First-principles data

Calculations on Rb4Ba6Ni5Ir5O30 in R-3m, no. 166 with r2SCAN meta-GGA (remark: the magnetic order is undecided) yield a magnetic moment of 0.30 μB/atom.

With r2SCAN meta-GGA, we obtain for Sr2Y2O5 in P21/m, no. 11 a magnetic moment of 0.00 μB/atom.

Calculations on Ba2PbWO6 in Fm-3m, no. 225 with r2SCAN meta-GGA yield a bulk modulus of 115 GPa.

Calculations on SiNH in Pmn21, no. 31 with r2SCAN meta-GGA yield a magnetic moment of 0.00 μB/atom.

Calculations on YMnC2 in Amm2 with DFT (PBEsol) yield a bulk modulus of 163 GPa.

With DD-r2SCANH with spin-orbit coupling, we obtain for TeO3 in Im-3, no. 204 an excess of the least direct gap over the band gap by DD-r2SCANH of 0.05 eV.

Calculations on InGaSe in P-3m1, no. 164 with r2SCAN+rVV10 yield a density of 5.78 g/cm³, an energy above competing phases of 7 meV/atom, a cohesive energy of 3.24 eV/atom and a states at Fermi level of 0.13 per eV per atom.

Calculations on HfGe2N4 in P63/mmc with r2SCAN meta-GGA yield a density of 7.10 g/cm³, an energy above competing phases of 148 meV/atom and a cohesive energy of 5.34 eV/atom.